Simulation summary

Within DD-PBE0 on HSE06 geometries, N_i in m-zirconium dioxide (charge 0, spin 1/2, about C1 symmetry, nucleus: Zr with 7 O at 2.08 to 2.32 Å and 1 N at 2.22 Å, 2.22 Å from the atom with the most spin) (remark: this charge is never the stable one; the isotropic part is numerically unsure by about 3 MHz; the isotropic part lacks core polarization) is found to have a ⁹¹Zr Fermi contact term A_iso of 6.29 MHz.

Within DD-r2SCAN, C on N's site next to O on N's site in β-Si3N4 (space group P63/m) (in its lowest form at each charge) (remark: the pair may not be bound; not checked against measurements) is found to have a (+/0) CTL above the VBM of 1.83 eV, a pressure coefficient of the (+1/0) transition level relative to the valence band maximum of -4 meV/GPa and a pressure coefficient of EC − ε(+1/0) of 18 meV/GPa.

Within RPBE at r2SCAN's lattice, interstitial H next to interstitial O in zinc-blende SiGe (space group F-43m) (an ordered alloy, charge +1, C1 symmetry) (remark: further local modes may be missing) is found to have an O–H bond length at the defect (64-site supercell, single k-point) of 0.989 angstrom.

Within r2SCAN with half a core hole, an O atom (neighbours Ga at 1.86 Å (which has 4 O), Zn at 1.88 Å (4 O), In at 2.10 Å (5 O)) in non-crystalline In–Ga–Zn oxide with [In]:[Ga]:[Zn] = 2:1:2 (defect-free quenched configuration #2, spectral broadening 1 eV, measured ZnO peak used as the energy calibration standard) (remark: such values missed their lab check; a learned potential made the glass) is found to have an onset energy of the oxygen K-edge NEXAFS spectrum at the 0.25 Mb level of 532.39 eV, an intensity-weighted mean energy of the O K-edge absorption (528–548 eV) of 538.85 eV, a location of the 1st of 3 maxima in the O K-edge absorption cross-section of 535.0 eV, an O K-edge XAS peak position (peak 2 of 3) of 537.4 eV and an energy of the 3rd of 3 absorption maxima at the oxygen K edge of 547.2 eV.

Within DFT (r2SCAN), phosphorus at the coincidence-lattice interface between Rh(111) and the N-terminated (000-1) face of wurtzite-structure AlN (Γ = 1/0.75 atoms/nm², 4:3 interface supercell, twisted by 30°, AlN lattice strained -0.1% and -0.1%) (remark: not checked against measurements; an idealized interface, with no sites tried inside the AlN) is found to have a segregation energy at the preferred site with respect to the substitutional position in bulk Rh (negative = exothermic) of -1.67 eV.

An O atom (bonded to 4 In at 2.10 to 2.37 Å) in non-crystalline In–Ga–Zn oxide with [In]:[Ga]:[Zn] = 10:1:1 (defect-free, melt-quenched sample 1) was studied in r2SCAN with semicore states (remark: such values missed their lab check; a learned potential made the glass), where its electric quadrupole coupling constant C_Q of the O-17 nucleus equals 1.33 MHz.

the gas-phase reaction SnFCl3 → SnCl3 + F was studied in a collision-limit estimate on ωB97M-V//PBE0-D3(BJ) (remark: not checked against measurements), where its log10 k∞ (s⁻¹), upper bound, 200 °C equals -32.4, its log10 k∞ (s⁻¹), upper bound, 300 °C equals -23.7 and its log10 k∞ (s⁻¹), upper bound, 400 °C equals -17.6.

An O atom (bonded to 3 Ga; 3.57 Å from the defect) at interstitial H (charge +1; as a hydroxyl; nearest metals In at 2.4 Å, Ga at 2.5 Å, Ga at 2.6 Å, Ga at 2.8 Å and Ga at 3.0 Å) in amorphous In-Ga-Zn oxide (In:Ga:Zn = 1:4:1) was studied in HSE06 on r2SCAN geometries (remark: such values missed their lab check; a learned potential made the glass), where its electric quadrupole coupling constant C_Q of the O-17 nucleus equals 4.01 MHz.